r2SCAN run on amorphous oxide of In and Ga in the atomic ratio 1:5, Ga atom (bonded to 4 O at 1.82 to 1.86 Å), defect-free, quenched sample 6 (remark: such values missed their lab check; a learned potential made the glass) finished: quadrupole coupling C_Q of ⁷¹Ga = 11.3 MHz, field-gradient asymmetry η = 0.71
HSE06 on r2SCAN geometries run on amorphous In-Ga-Zn oxide (In:Ga:Zn = 2:3:1), Ga atom (bonded to 6 O; 3.29 Å from the defect) at an O vacancy (charge +2; the missing O was bonded to 2 In and 2 Zn; nearest metals In at 1.8 Å, Zn at 2.0 Å, Zn at 2.3 Å, In at 3.0 Å and Ga at 3.3 Å) (remark: such values missed their lab check; a learned potential made the glass) finished: quadrupole coupling C_Q of ⁷¹Ga = -8.0 MHz
HSE06 on r2SCAN geometries run on amorphous oxide of Ga and Zn in the atomic ratio 2:1, Ga atom (bonded to 5 O at 1.90 to 2.10 Å), defect-free, quenched sample 6 (remark: such values missed their lab check; a learned potential made the glass) finished: quadrupole coupling C_Q of ⁷¹Ga = -6.8 MHz
r2SCAN run on amorphous mixed oxide of indium, gallium and zinc in the atomic proportions 1:1:4, Ga atom (bonded to 5 O at 1.87 to 2.15 Å), defect-free, quenched sample 6 (remark: such values missed their lab check; a learned potential made the glass) finished: quadrupole coupling C_Q of ⁷¹Ga = 11.6 MHz, field-gradient asymmetry η = 0.36
r2SCAN run on amorphous Ga-Zn oxide (Ga:Zn = 1:1), Ga atom (bonded to 4 O at 1.83 to 1.88 Å) (the higher in coupling of 2 such), defect-free, quenched sample 8 (remark: such values missed their lab check; a learned potential made the glass) finished: quadrupole coupling C_Q of ⁷¹Ga = 13.3 MHz, field-gradient asymmetry η = 0.87
r2SCAN run on amorphous oxide of In and Ga in the atomic ratio 1:2, Ga atom (bonded to 4 O at 1.85 to 1.89 Å), defect-free, quenched sample 5 (remark: such values missed their lab check; a learned potential made the glass) finished: quadrupole coupling C_Q of ⁷¹Ga = 12.3 MHz, field-gradient asymmetry η = 0.88
HSE06 on r2SCAN geometries run on amorphous mixed oxide of indium, gallium and zinc in the atomic proportions 1:4:1, Ga atom (bonded to 4 O; to 5 O without the defect; 2.58 Å from the defect) at an O vacancy holding one H (charge +1; as H on metal; the missing O was bonded to 1 In and 2 Ga; nearest metals Ga at 2.1 Å, In at 2.5 Å, Ga at 2.6 Å, Ga at 3.2 Å and Ga at 3.4 Å) (remark: such values missed their lab check; a learned potential made the glass) finished: quadrupole coupling C_Q of ⁷¹Ga = 15.3 MHz
HSE06 on r2SCAN geometries run on amorphous oxide of In and Ga in the atomic ratio 2:1, Ga atom (bonded to 6 O at 1.87 to 2.15 Å), defect-free, quenched sample 4 (remark: such values missed their lab check; a learned potential made the glass) finished: quadrupole coupling C_Q of ⁷¹Ga = -13.4 MHz
HSE06 on r2SCAN geometries run on amorphous oxide of Ga and Zn in the atomic ratio 1:2, Ga atom (bonded to 4 O at 1.82 to 1.89 Å), defect-free, quenched sample 4 (remark: such values missed their lab check; a learned potential made the glass; the sign means little, as η is near 1) finished: quadrupole coupling C_Q of ⁷¹Ga = 13.3 MHz
LAK on r2SCAN geometries run on amorphous mixed oxide of indium, gallium and zinc in the atomic proportions 1:2:1, Ga atom (bonded to 5 O; 3.97 Å from the defect) at an O vacancy (charge +2; the missing O was bonded to 2 In and 1 Ga; nearest metals Ga at 2.4 Å, In at 2.4 Å, In at 2.4 Å, Zn at 3.0 Å and In at 3.6 Å) (remark: such values missed their lab check; a learned potential made the glass) finished: quadrupole coupling C_Q of ⁷¹Ga = -19.6 MHz
HSE06 on r2SCAN geometries run on amorphous oxide of Ga and Zn in the atomic ratio 5:1, Ga atom (bonded to 5 O at 1.85 to 2.05 Å), defect-free, quenched sample 8 (remark: such values missed their lab check; a learned potential made the glass) finished: quadrupole coupling C_Q of ⁷¹Ga = 4.8 MHz
r2SCAN run on amorphous oxide of In and Ga in the atomic ratio 1:1, Ga atom (bonded to 4 O; to 5 O without the defect; 2.03 Å from the defect) at an O vacancy (charge +2; the missing O was bonded to 2 In and 2 Ga; nearest metals Ga at 2.0 Å, Ga at 2.1 Å, In at 2.4 Å, In at 2.5 Å and Ga at 3.2 Å) (remark: such values missed their lab check; a learned potential made the glass) finished: quadrupole coupling C_Q of ⁷¹Ga = -19.5 MHz, field-gradient asymmetry η = 0.65
r2SCAN run on amorphous mixed oxide of indium, gallium and zinc in the atomic proportions 5:1:6, Ga atom (bonded to 4 O at 1.81 to 1.89 Å), defect-free, quenched sample 7 (remark: such values missed their lab check; a learned potential made the glass) finished: quadrupole coupling C_Q of ⁷¹Ga = -16.7 MHz, field-gradient asymmetry η = 0.74
LAK on r2SCAN geometries run on amorphous mixed oxide of indium, gallium and zinc in the atomic proportions 3:2:1, Ga atom (neighbours O at 1.86, 1.87, 1.99 and 2.04 Å; H at 1.67 Å; nearest metal Zn at 2.85 Å; 1.67 Å from the defect) at interstitial H (charge -1; as H on metal; nearest metals Ga at 1.7 Å, Zn at 1.7 Å, Ga at 2.4 Å, In at 2.9 Å and In at 2.9 Å) (remark: such values missed their lab check; a learned potential made the glass; usually not the lowest form at this charge; the sign means little, as η is near 1) finished: quadrupole coupling C_Q of ⁷¹Ga = -23.5 MHz, field-gradient asymmetry η = 0.99